Calculated properties

formula & case & functional & remark & width of a shear domain wall in the Frenkel–Kontorova model [nm] \\
\hline
antiparallel PtS$_2$ bilayer undergoing an interlayer translation from the AbC AcB to the AbC BaC registry & ε$_{xx}$ = ε$_{yy}$ = -2%, atomic planes listed from the bottom, A/B/C for anions and a/b/c for cations & rev-vdW-DF2 & the same calculation in r2SCAN+rVV10 missed its lab check; sensitive to the choice of valence shells & 2.99 \\
parallel H-MoTe$_2$ bilayer switching from AbA BcB to AbA CaC stacking by interlayer sliding & P$_⊥$ = 8 GPa, sites bottom → top, anions uppercase & r2SCAN+rVV10 & this method missed its lab check & 1.70 \\
2L MoS$_2$ (R-type, AbA BcB → AbA CaC sliding) & ε$_{xx}$ = ε$_{yy}$ = -1%, atomic planes listed from the bottom, A/B/C for anions and a/b/c for cations & LDA & the same calculation in r2SCAN+rVV10 missed its lab check & 3.67 \\
a parallel bilayer of BN sliding from Ab Bc to Ab Ca stacking & under a vertical pressure of 2 GPa, sites lettered from the bottom, anions in capitals & optB86b-vdW & the same calculation in r2SCAN+rVV10 missed its lab check; sensitive to the choice of valence shells & 5.40 \\